- bare Si(100), with buckled dimers (p(2×2)), surface Si atom (bonded to 4 Si, and to Si of the adsorbate; 1.7 Å below the adsorbate-free surface's top heavy atom) beside reacted SiCl2 (split into ClSi (on Si) and Cl (on Si)), coverage 0.85 per nm²: r2SCAN+rVV10 (remark: other products may be lower) minimum Si–Si bond length 2.34 Å, maximum Si–Si bond length 2.41 Å, Si–Si bond length to the adsorbate 2.59 Å